Relaxed structures from a DFT study of In on P's site at the In core of the 30° Shockley partial in InP (F-43m)

They can include metastable forms and reference structures, such as a clean host or a free molecule. Learned potentials proposed many of the starting structures, and made any amorphous part.

The defect in the dipole's cell (In289P287, charge -2), relaxed in r2SCAN:
576
Lattice="22.3452 -20.4671 0.9988 21.172 20.4671 -0.9253 0 0 16.707" pbc="T T T"
P 13.004 9.777 -0.403
In 27.543 7.226 -0.259
P 27.508 9.783 -0.257
In 15.424 10.642 -0.27
In 29.905 10.642 -0.34
P 17.892 6.389 -0.227
P 25.138 6.375 -0.2
In 20.309 7.231 -0.193
P 20.281 9.785 -0.204
In 22.692 10.633 -0.201
P 15.464 13.197 -0.243
P 22.698 13.189 -0.158
In 25.101 14.041 -0.195
In 17.879 14.054 -0.163
P 17.983 16.611 -0.064
P 25.137 16.596 -0.109
In 15.858 0.44 0.031
In 20.395 17.469 -0.047
P 13.52 -0.481 0.139
In 33.045 -3.67 0.228
In 27.996 -2.987 0.212
In 13.546 -3.035 0.293
In 11.174 -6.568 0.486
In 32.958 -6.352 0.492
P 11.225 -4.052 0.496
P 8.735 -7.281 0.623
In 6.35 -3.002 0.742
In 35.513 -2.886 0.943
P 6.397 -0.439 0.876
In 4.062 0.473 0.999
P 42.971 -0.437 1.109
In 40.568 0.422 1.178
P 4.408 3.006 1.248
In 6.858 3.838 1.306
P 35.716 -0.334 1.35
P 6.92 6.389 1.419
In 35.926 3.871 1.525
P 9.976 -0.637 1.633
P 35.966 6.432 1.562
In 9.36 7.213 1.617
P 11.892 2.921 1.717
P 33.523 3.111 1.69
In 31.143 7.284 1.702
P 31.127 9.834 1.731
In 11.813 10.65 1.693
In 14.303 3.825 1.842
P 14.246 6.375 1.765
P 28.754 6.398 1.822
P 16.651 9.788 1.827
In 26.306 10.633 1.838
P 19.18 2.976 1.949
P 26.422 2.97 1.948
In 28.823 3.833 1.878
P 21.521 6.378 1.901
In 16.666 7.234 1.852
In 23.933 7.225 1.888
P 23.9 9.783 1.882
In 19.067 10.64 1.883
P 19.092 13.196 1.926
P 26.303 13.189 1.877
In 21.502 14.049 1.941
P 31.232 -0.417 1.984
In 21.594 3.823 1.962
P 21.58 16.607 2.038
In 23.983 17.474 2.006
P 24.168 -0.44 2.099
In 12.244 0.413 2.142
In 19.343 0.427 2.127
In 26.578 0.409 2.056
P 16.942 -0.43 2.181
P 19.528 -17.479 2.305
In 21.931 -16.618 2.255
P 22.003 -14.059 2.338
In 24.418 -13.207 2.341
In 21.992 -6.391 2.334
P 21.913 -3.837 2.255
In 17.096 -2.982 2.295
In 24.332 -2.994 2.257
In 33.516 0.619 2.309
In 17.194 -13.196 2.401
P 24.439 -10.65 2.371
P 17.198 -10.638 2.428
In 19.606 -9.794 2.375
In 26.863 -9.799 2.409
P 19.578 -7.238 2.356
P 26.853 -7.245 2.379
In 14.749 -6.406 2.448
In 29.287 -6.373 2.429
P 14.703 -3.848 2.407
P 29.156 -3.821 2.373
In 31.624 -2.981 2.385
In 9.963 -3.1 2.478
P 31.73 -10.691 2.556
In 12.371 -9.821 2.569
P 12.353 -7.269 2.611
P 34.181 -7.28 2.625
In 7.53 -6.433 2.718
In 36.586 -6.393 2.838
P 7.562 -3.881 2.78
In 7.826 0.435 2.805
P 36.747 -3.839 2.991
In 39.152 -3.01 3.064
P 2.982 -0.434 3.107
In 0.59 0.439 3.169
P 39.401 -0.453 3.265
In 37.021 0.422 3.398
P 8.136 2.932 3.378
P 37.113 3.002 3.597
In 10.593 3.729 3.745
P 10.586 6.306 3.729
In 34.77 7.264 3.666
In 32.376 3.977 3.798
P 32.342 6.513 3.794
In 13.011 7.196 3.846
P 13.023 9.753 3.796
In 29.922 10.659 3.83
In 27.55 7.244 3.911
P 27.519 9.802 3.916
In 15.434 10.64 3.913
P 15.464 13.198 3.94
P 15.525 2.966 3.967
P 30.015 3.009 3.969
In 17.95 3.82 4.022
In 25.216 3.823 4.026
P 17.886 6.375 3.95
P 25.146 6.383 3.973
In 20.304 7.227 3.983
P 20.284 9.784 3.97
In 22.696 10.637 3.974
P 22.716 13.197 4.016
In 17.882 14.042 4.024
In 25.121 14.058 3.98
In 30.111 0.423 4.087
P 22.81 2.972 4.056
P 25.198 16.62 4.065
In 20.394 17.466 4.148
P 20.575 -0.437 4.2
P 27.72 -0.441 4.19
In 15.657 0.424 4.231
In 22.972 0.418 4.177
P 17.992 16.596 4.152
P 23.133 -17.469 4.341
In 25.551 -16.604 4.343
In 20.711 -2.99 4.338
In 18.33 -16.614 4.409
P 25.631 -14.049 4.434
In 20.798 -13.202 4.433
P 23.201 -7.24 4.433
In 18.374 -6.397 4.447
P 18.308 -3.843 4.375
P 25.512 -3.843 4.384
In 27.933 -2.993 4.416
P 13.217 -0.436 4.368
P 18.393 -14.051 4.479
In 28.056 -13.195 4.497
P 20.81 -10.643 4.464
P 28.096 -10.636 4.51
In 15.997 -9.802 4.528
In 23.225 -9.795 4.455
P 15.97 -7.248 4.519
In 25.626 -6.396 4.451
In 13.472 -2.986 4.473
P 13.598 -10.656 4.624
In 30.529 -9.772 4.616
P 30.543 -7.204 4.551
P 33.012 -3.725 4.588
In 11.111 -6.359 4.672
In 32.981 -6.297 4.653
P 11.056 -3.767 4.688
P 8.73 -7.254 4.797
In 6.437 -2.993 4.91
In 35.466 -2.981 5.049
P 6.743 -0.435 5
In 4.297 0.435 5.141
In 33.596 0.636 5.111
P 42.904 -0.439 5.307
In 40.511 0.429 5.391
P 4.448 2.99 5.414
P 35.853 -0.466 5.5
In 6.885 3.828 5.462
P 6.936 6.388 5.581
In 35.945 3.902 5.696
P 35.971 6.454 5.75
In 9.368 7.221 5.782
In 11.807 10.678 5.844
P 11.842 2.885 5.925
P 33.562 3.097 5.856
In 31.135 7.297 5.897
P 31.123 9.844 5.912
In 14.277 3.787 6.035
In 28.799 3.857 6.029
P 14.238 6.344 5.955
P 28.744 6.417 6.001
In 16.66 7.217 6.029
P 16.656 9.774 6.006
In 26.305 10.63 6.011
P 19.185 2.974 6.121
P 26.405 2.981 6.125
In 21.597 3.823 6.134
P 21.523 6.378 6.073
In 23.933 7.224 6.059
P 23.9 9.78 6.056
In 19.073 10.627 6.062
P 19.102 13.184 6.103
P 26.298 13.183 6.058
In 21.511 14.046 6.114
P 31.456 -0.379 6.156
P 21.598 16.603 6.213
In 23.998 17.484 6.168
P 16.962 -0.443 6.274
P 24.133 -0.439 6.295
In 19.355 0.425 6.259
In 26.529 0.422 6.257
In 21.927 -16.611 6.437
P 21.895 -3.838 6.449
In 17.092 -2.993 6.448
P 19.522 -17.475 6.488
P 22.004 -14.052 6.516
In 24.417 -13.19 6.519
P 24.449 -10.634 6.545
P 19.574 -7.237 6.542
In 21.988 -6.392 6.517
P 14.701 -3.859 6.532
P 29.251 -3.8 6.513
In 24.306 -2.991 6.453
In 17.202 -13.19 6.581
P 17.199 -10.634 6.615
In 19.607 -9.792 6.558
In 26.875 -9.783 6.589
P 26.868 -7.225 6.553
In 14.753 -6.414 6.604
In 29.302 -6.361 6.618
In 31.697 -2.91 6.571
In 12.102 0.405 6.565
P 31.733 -10.676 6.729
In 12.37 -9.827 6.703
P 12.355 -7.276 6.699
P 34.17 -7.225 6.786
In 7.526 -6.448 6.906
In 9.929 -3.098 6.917
In 36.6 -6.399 7.028
P 7.534 -3.901 6.998
P 36.665 -3.842 7.162
In 39.096 -2.996 7.226
P 3.017 -0.421 7.197
In 7.685 0.455 7.232
In 0.618 0.441 7.293
P 39.317 -0.438 7.475
In 36.912 0.443 7.622
P 8.093 2.973 7.578
P 9.933 -0.626 7.744
P 37.098 3.006 7.773
In 34.752 7.282 7.848
In 10.564 3.753 7.939
In 32.36 3.897 7.942
P 10.578 6.328 7.905
P 32.345 6.458 7.959
In 13.002 7.219 8.012
P 13.012 9.785 7.953
In 29.904 10.645 8.012
P 15.56 2.961 8.139
P 29.986 3.012 8.115
P 17.898 6.383 8.127
In 27.534 7.242 8.092
P 20.291 9.779 8.149
P 27.504 9.796 8.096
In 15.438 10.636 8.086
P 15.471 13.194 8.119
In 30.176 0.456 8.182
P 22.797 2.974 8.237
In 17.969 3.834 8.195
In 25.204 3.826 8.207
P 25.132 6.383 8.153
In 20.315 7.226 8.16
In 22.7 10.629 8.151
P 22.707 13.184 8.195
In 17.892 14.045 8.192
In 25.107 14.04 8.157
P 25.151 16.594 8.242
P 27.772 -0.426 8.326
P 17.977 16.602 8.296
In 20.394 17.471 8.309
P 20.517 -0.431 8.385
In 15.861 0.432 8.384
In 22.922 0.42 8.363
P 23.145 -17.469 8.51
In 25.564 -16.605 8.503
P 25.561 -3.83 8.54
In 20.674 -2.984 8.517
P 13.521 -0.483 8.492
In 18.326 -16.622 8.592
P 25.636 -14.049 8.6
In 20.797 -13.204 8.612
P 20.818 -10.645 8.64
In 23.233 -9.793 8.633
P 23.213 -7.236 8.607
In 18.356 -6.393 8.626
In 25.636 -6.386 8.63
P 18.272 -3.837 8.556
In 13.546 -3.036 8.646
In 27.992 -2.976 8.569
P 18.391 -14.058 8.658
In 28.065 -13.207 8.666
P 28.096 -10.645 8.686
In 15.978 -9.797 8.707
P 15.947 -7.239 8.701
P 30.532 -7.215 8.737
P 32.984 -3.74 8.712
P 13.567 -10.625 8.804
In 30.527 -9.784 8.8
In 11.174 -6.568 8.839
In 32.964 -6.314 8.844
P 11.225 -4.052 8.849
P 8.735 -7.279 8.975
In 6.36 -3 9.094
In 35.418 -2.94 9.237
P 6.401 -0.438 9.229
In 4.068 0.478 9.353
P 42.965 -0.435 9.465
In 40.561 0.419 9.539
P 4.413 3.011 9.602
P 35.621 -0.399 9.656
In 6.863 3.844 9.659
P 6.925 6.398 9.773
In 35.919 3.878 9.88
P 35.962 6.435 9.916
P 9.978 -0.638 9.987
P 33.513 3.126 10.036
In 9.365 7.22 9.969
In 11.804 10.682 10.022
P 11.893 2.919 10.068
P 14.255 6.362 10.107
In 31.139 7.288 10.052
P 31.124 9.837 10.084
In 14.308 3.814 10.191
In 28.806 3.853 10.212
P 28.746 6.412 10.169
In 16.672 7.228 10.204
In 23.932 7.227 10.246
P 16.661 9.782 10.18
P 23.902 9.784 10.24
In 19.077 10.632 10.235
In 26.306 10.636 10.196
P 26.305 13.191 10.234
P 31.247 -0.443 10.302
P 19.178 2.975 10.306
P 26.41 2.979 10.294
In 21.592 3.824 10.32
P 21.521 6.379 10.258
P 19.102 13.187 10.277
In 21.511 14.045 10.292
P 24.149 -0.437 10.444
In 26.552 0.42 10.398
P 21.598 16.602 10.378
In 23.996 17.474 10.352
P 16.941 -0.432 10.537
In 12.246 0.411 10.495
In 19.34 0.427 10.483
In 21.934 -16.617 10.61
P 21.898 -3.838 10.602
In 24.31 -2.991 10.599
P 19.53 -17.483 10.661
P 22.005 -14.058 10.691
In 24.421 -13.204 10.695
P 24.446 -10.646 10.723
In 19.604 -9.796 10.728
P 19.575 -7.24 10.708
P 26.856 -7.238 10.732
In 21.989 -6.393 10.687
P 29.218 -3.825 10.689
In 17.092 -2.983 10.652
In 31.656 -2.95 10.715
In 33.497 0.654 10.691
In 17.192 -13.197 10.755
P 17.195 -10.64 10.781
In 26.871 -9.795 10.768
In 14.747 -6.406 10.802
In 29.287 -6.38 10.812
P 14.699 -3.849 10.763
In 9.966 -3.101 10.833
P 31.731 -10.677 10.914
In 12.368 -9.817 10.923
P 12.351 -7.266 10.965
P 34.163 -7.216 10.967
In 7.532 -6.433 11.073
P 7.565 -3.881 11.134
In 36.596 -6.393 11.198
In 7.829 0.434 11.159
P 36.654 -3.835 11.317
In 39.1 -3.016 11.39
P 2.983 -0.434 11.457
In 0.591 0.439 11.521
P 39.362 -0.46 11.609
In 36.958 0.358 11.74
P 8.136 2.931 11.729
P 37.092 2.954 11.934
In 34.766 7.268 12.02
In 10.593 3.728 12.095
In 32.368 3.984 12.149
P 10.586 6.304 12.078
P 32.337 6.519 12.145
P 13.025 9.744 12.102
In 13.011 7.19 12.174
In 29.921 10.658 12.186
P 15.525 2.965 12.322
P 30.004 3.014 12.283
P 17.886 6.374 12.307
P 25.145 6.383 12.329
In 20.304 7.226 12.341
In 27.549 7.244 12.267
P 20.285 9.783 12.329
P 27.518 9.802 12.273
In 15.431 10.641 12.255
In 22.696 10.637 12.331
P 15.461 13.197 12.293
In 25.122 14.058 12.336
In 30.07 0.439 12.394
P 22.809 2.972 12.412
In 17.951 3.819 12.379
In 25.214 3.823 12.383
P 22.717 13.196 12.373
In 17.88 14.04 12.365
P 18 16.594 12.448
P 25.199 16.62 12.419
P 27.694 -0.446 12.514
In 22.97 0.418 12.534
In 20.398 17.465 12.47
P 20.573 -0.437 12.555
In 15.659 0.423 12.588
P 23.135 -17.47 12.694
In 25.553 -16.605 12.697
P 18.307 -3.843 12.73
P 25.509 -3.848 12.701
In 20.709 -2.99 12.693
In 27.927 -2.998 12.735
P 13.218 -0.436 12.723
In 18.308 -16.635 12.757
P 18.382 -14.068 12.83
P 25.63 -14.05 12.787
In 20.789 -13.211 12.785
P 20.806 -10.651 12.815
In 23.221 -9.8 12.807
P 23.197 -7.245 12.782
In 18.373 -6.397 12.801
In 25.622 -6.401 12.811
P 32.966 -3.71 12.828
In 13.472 -2.986 12.83
In 28.055 -13.197 12.854
P 28.094 -10.639 12.868
In 15.996 -9.802 12.881
P 15.969 -7.249 12.872
P 30.537 -7.213 12.919
P 13.596 -10.653 12.977
In 30.528 -9.78 12.988
In 11.111 -6.359 13.028
In 32.965 -6.288 13.041
P 11.056 -3.767 13.045
P 8.73 -7.254 13.153
In 6.439 -2.995 13.264
In 35.427 -2.983 13.441
P 6.744 -0.436 13.352
In 4.297 0.431 13.493
In 33.556 0.646 13.49
P 42.891 -0.441 13.648
In 40.494 0.423 13.737
P 4.446 2.983 13.767
In 6.883 3.82 13.815
P 35.809 -0.466 13.874
P 6.931 6.376 13.935
In 35.943 3.894 14.034
P 35.97 6.448 14.096
In 9.364 7.211 14.135
P 33.554 3.11 14.208
In 11.818 10.644 14.163
P 11.84 2.885 14.277
P 14.231 6.35 14.298
P 28.748 6.404 14.349
In 31.136 7.294 14.255
P 31.123 9.842 14.267
P 31.373 -0.315 14.44
In 14.274 3.793 14.385
In 28.808 3.841 14.376
P 21.523 6.377 14.432
In 16.654 7.222 14.381
In 23.935 7.223 14.418
P 16.646 9.779 14.356
P 23.899 9.78 14.415
In 19.063 10.634 14.413
In 26.305 10.627 14.37
P 26.297 13.181 14.415
P 19.187 2.975 14.478
P 26.411 2.972 14.474
In 21.6 3.822 14.493
P 19.094 13.19 14.454
In 21.504 14.049 14.464
In 23.99 17.482 14.516
P 16.964 -0.44 14.632
P 24.139 -0.444 14.644
In 19.359 0.425 14.617
In 26.538 0.411 14.611
P 21.588 16.607 14.553
P 19.514 -17.48 14.833
In 21.919 -16.616 14.786
P 21.907 -3.839 14.795
P 29.182 -3.807 14.813
In 17.096 -2.991 14.806
In 24.324 -2.997 14.795
In 31.597 -2.836 14.825
P 21.996 -14.057 14.867
In 17.2 -13.192 14.932
In 24.409 -13.197 14.872
P 24.439 -10.642 14.897
In 19.606 -9.794 14.91
In 26.864 -9.791 14.947
P 19.575 -7.238 14.894
P 26.86 -7.234 14.906
In 21.989 -6.394 14.87
P 14.704 -3.858 14.888
In 12.101 0.405 14.918
P 17.198 -10.635 14.966
In 14.754 -6.414 14.959
In 29.297 -6.364 14.994
P 31.732 -10.695 15.088
In 12.371 -9.827 15.059
P 12.356 -7.276 15.054
P 34.176 -7.29 15.115
In 7.524 -6.449 15.262
In 9.927 -3.099 15.273
In 36.575 -6.384 15.377
P 7.53 -3.902 15.355
P 36.724 -3.836 15.501
In 39.128 -3.011 15.536
P 3.011 -0.423 15.547
In 0.61 0.434 15.638
In 7.682 0.452 15.586
P 39.323 -0.447 15.822
P 8.09 2.968 15.933
In 36.927 0.456 15.98
P 9.932 -0.627 16.098
P 37.104 3.021 16.112
In 34.757 7.277 16.2
In 10.561 3.751 16.293
In 32.363 3.895 16.311
P 10.575 6.323 16.259
P 32.349 6.457 16.315
In 12.999 7.218 16.364
P 15.555 2.97 16.494
P 29.988 3.016 16.471
In 17.966 3.839 16.548
In 30.183 0.458 16.557
P 22.807 2.968 16.592
In 25.218 3.816 16.564
P 20.529 -0.433 16.741
P 27.777 -0.433 16.68
In 22.938 0.412 16.721
P 23.134 -17.477 16.859
In 18.329 -16.615 16.939
In 25.553 -16.62 16.854
P 18.285 -3.835 16.909
P 25.558 -3.834 16.892
In 20.692 -2.986 16.871
P 18.392 -14.053 17.01
P 25.618 -14.068 16.952
In 20.797 -13.203 16.966
In 28.045 -13.236 17.018
P 28.065 -10.685 17.038
P 20.815 -10.645 16.993
In 23.23 -9.794 16.987
P 23.21 -7.238 16.961
In 18.359 -6.392 16.98
In 25.635 -6.39 16.984
In 15.981 -9.797 17.06
P 30.51 -7.281 17.087
P 15.95 -7.238 17.054
P 13.57 -10.629 17.156
In 30.489 -9.819 17.153
